Simulation summary

With OFR2, we obtain for orthorhombic Nb3V3Fe2 intermetallic (Fmmm, No. 69) an electronic DOS in a window of about ±0.4 eV centered on the Fermi energy of 0.810 states/eV per atom.

With r2SCAN, we obtain for trigonal Ta4WTiC6 (tantalum tungsten titanium carbide) (P3m1, No. 156) an electronic DOS in a window of about ±0.4 eV centered on the Fermi energy of 0.300 states/eV per atom.

With LDA, we obtain for triclinic ordered Cu2GeSTe0.5Se1.5 (P1, No. 1) an electronic DOS in a window of about ±0.4 eV centered on the Fermi energy of 0.298 states/eV per atom.

Calculations on the neutral silicon vacancy (site 3 of 3) in monoclinic TiRu6Si5 (titanium ruthenium silicide) (C2/m, No. 12) (calculated in a cell of 36 atoms) with HSEsol yield an electronic DOS in a window of about ±0.4 eV centered on the Fermi energy of 0.153 states/eV per atom.

With HSE06, we obtain for a neutral Ti vacancy in ZrTiMoPd (F-43m) (32-atom cell) an electronic DOS in a window of about ±0.4 eV centered on the Fermi energy of 0.480 states/eV per atom.

Calculations on a neutral hydrogen interstitial defect in trigonal CNbSnV (P-3m1, No. 164) (calculated in a cell of 32 atoms) with HSE06 yield an electronic DOS in a window of about ±0.4 eV centered on the Fermi energy of 0.430 states/eV per atom.

Calculations on monoclinic Hf2TiN3 (hafnium titanium nitride) (P21/m, No. 11) with optB88-vdW yield an electronic DOS in a window of about ±0.4 eV centered on the Fermi energy of 0.353 states/eV per atom.

With MS2, we obtain for a substitutional calcium impurity at the barium site in tetragonal BaAgO2 (barium silver oxide) (P4/mmm, No. 123) (12.5% Ca substitution) an electronic DOS in a window of about ±0.4 eV centered on the Fermi energy of 0.154 states/eV per atom.

Calculations on Ta5Cu (P-1) with PBEsol yield an electronic DOS in a window of about ±0.4 eV centered on the Fermi energy of 0.845 states/eV per atom.

With PBEsol, we obtain for Ni3AuC (R-3m) an electronic DOS in a window of about ±0.4 eV centered on the Fermi energy of 0.896 states/eV per atom, a spin polarization P close to the Fermi level of -7.71 % and a largest on-site spin moment of 0.153 μB.

Calculations on a substitutional molybdenum impurity at the vanadium site in cubic V4AlSe8 (vanadium aluminum selenide) (F-43m, No. 216) (1 out of 8) with PBEsol yield an electronic DOS in a window of about ±0.4 eV centered on the Fermi energy of 0.389 states/eV per atom, a spin polarization P close to the Fermi level of 6.98 %, a net μ_spin per cell of 6.995 μB and a largest on-site spin moment of 1.211 μB.

Calculations on a neutral selenium-on-scandium antisite (site 2 of 3) in orthorhombic AsSc5Se4 (Immm, No. 71) (calculated in a cell of 30 atoms) with LDA yield an electronic DOS in a window of about ±0.4 eV centered on the Fermi energy of 0.435 states/eV per atom.

With HSE06, we obtain for monoclinic Pt5Ni7 intermetallic (C2/m, No. 12) an electronic DOS in a window of about ±0.4 eV centered on the Fermi energy of 0.271 states/eV per atom, a spin polarization P close to the Fermi level of -15.97 % and a largest on-site spin moment of 1.202 μB.

With HSE06, we obtain for anti-rutile dititanium nitride an electronic DOS in a window of about ±0.4 eV centered on the Fermi energy of 0.347 states/eV per atom.

With TM, we obtain for a substitutional hafnium impurity at the zirconium site (14-fold site) in hexagonal Zr6TiBi2 intermetallic (P-62m, No. 189) (8.33% Hf substitution) an electronic DOS in a window of about ±0.4 eV centered on the Fermi energy of 0.795 states/eV per atom.

With r2SCAN, we obtain for C substituting for N (site 5 of 8) in WMo2CrN4 (P3m1) (4.17% C) (remark: doubtful: the average over energy may be far from the value at the Fermi level itself, and can even change the other way) an electronic DOS in a window of about ±0.4 eV centered on the Fermi energy of 0.443 states/eV per atom.